DFT results

[DFT-r2SCAN] PbSn(BO3)2 (space group R-3): crystallographic density Dx = 6.08 g cm⁻³, ΔE vs. competing phases = -2 meV per atom, energy of cohesion = 5.70 eV/atom
[DFT-r2SCAN] chalcopyrite CuBSe2 (space group I-42d): enthalpy of formation = -0.2 eV/atom
[our DFT code (PBE)] Al3Sc with 6% Hf for Sc: anti-phase boundary (APB) energy on the primary slip plane = 503 mJ/m², APB energy on the cross-slip plane = 372 mJ/m², solute-induced Δa/a₀ = -0.185 %
[DFT-PBE] IrLa (311) (space group Fm-3m): surface formation energy = 0.4 J m⁻²
[r2SCAN+rVV10] GaScAu2O4 (space group P2/m): cell volume per atom = 13 Å³/atom
[DFT-PBE] Pt2TiAl (space group Fm-3m): net magnetic moment μ = 0.0 μB per atom
[DFT-r2SCAN] cesium sodium lanthanum bromide (Cs2NaLaBr6) (space group I4/m): net magnetic moment μ = 0.0 μB per atom
[r2SCANh] SnSrAs2 (space group I4/mcm): calculated minimum direct energy gap = 1.24 eV, crystallographic density Dx = 5.64 g cm⁻³
[our DFT code (LDA)] silicon (111) functionalized with a 2:1 mixed monolayer of hydrogen and SH: grafting energy = -0.161 eV per site, Eea = 4.49 eV
[DFT-PBE] Au2Th (0001) (space group P6/mmm): surface formation energy = 1.0 J m⁻²
[r2SCAN+U] sodium orthovanadate (Na3VO4) (space group Fmm2), no spin: crystallographic density Dx = 2.93 g cm⁻³ [measured: Na3VO4 (cubic): density = 2.722 g/cm³]
[r2SCAN+rVV10] BeHf (space group Pm-3m): cell volume per atom = 15 Å³/atom
[our DFT code (PBEsol)] C: diamond with 1 B and 1 S added, and 4 C removed, structure 82bb21: energy change from the start = -0.67 eV
[DFT-HSE06] NaMgH3 (space group R-3): calculated minimum direct energy gap = 5.07 eV
[our DFT code (PBEsol)] MoS2: monolayer MoS2 with 2 O and 2 H added, and 2 S removed, structure db6fb6: energy change from the start = -1.69 eV
[DFT-r2SCAN] TaCa5NaO8 (space group Immm): cell volume per atom = 14 Å³/atom
[DFT-HSE06] Tl3RbO2F4 (space group Pmc2_1): calculated minimum direct energy gap = 2.94 eV
[DFT-r2SCAN] ordered Cs0.5Li1.5Pt3 (0001) (space group P-31m): workfunction = 1.0 eV
[DFT-PBE] LaCu2In (space group Fm-3m), (100) surface: surface formation energy = 0.9 J m⁻²
[VASP (LDA)] Al knocked out of GaAs at +1.5% strain: minimum recoil energy for displacement = 7.46 eV, Frenkel-pair formation energy EFP = 4.06 eV, return barrier Eb = 0.405 eV, Ω_rel (pair) = -2.34 Å³
[DFT-r2SCAN] Rb2Sn2O3 (space group I213): enthalpy of formation = -1.6 eV/atom
[our DFT code (PBEsol)] SiO2: α-quartz with 2 N, 1 P and 1 H added, and 1 O and 1 Si removed, in charge state +1, structure 4fb4e2: energy change from the start = -1.50 eV
[DFT-r2SCAN] trirutile magnesium tantalate (110): ionization potential (IP) = 8.0 eV
[DFT-r2SCAN] AuPt2Ti (111) (space group P4/nmm): surface formation energy = 1.9 J m⁻²
[our DFT code (r2SCAN)] GaSb with 40% AlSb, doped with 10^20.52 cm⁻³ Zn, grown at 700 °C with anion share 0.6 and 10^−3 bar of hydrogen, annealed at 350 °C: acceptor transition level relative to the VBM = 0.0198 eV, log10 of the solubility limit in cm⁻³ = 20.67
[DFT-r2SCAN] Sn3AlNb5 (space group Imm2): cell volume per atom = 19 Å³/atom
[RPBE] ThMn2Ge2 (space group I4/mmm), (001) surface: final-state energy EFS for CH4 dissociation (adjacent fragments, RPBE) = 0.07 eV
[HSE06+D3] BiSbCl6 (space group P3): net magnetic moment μ = 0.0 μB per atom
[the learned potential PET-MAD, at its own relaxed structure and not DFT's] SnZrCsF7 (space group C2/m): MLIP-relaxed volume = 18.13 Å³/atom, formation energy from a machine learning potential at its own optimized geometries = -3.401 eV/atom, ΔE_MLIP vs. competing phases (all phases MLIP-relaxed) = 9 meV per atom
[our DFT code (PBEsol)] Si: silicon with 1 C and 2 H added, structure f76d47: energy change from the start = -0.25 eV
[DFT-HSE06] gallium oxybromide (GaOBr) (space group Pmmn): calculated minimum direct energy gap = 4.18 eV
[r2SCAN+rVV10] CaCs2H4 (space group I4/mmm): net magnetic moment μ = 0.0 μB per atom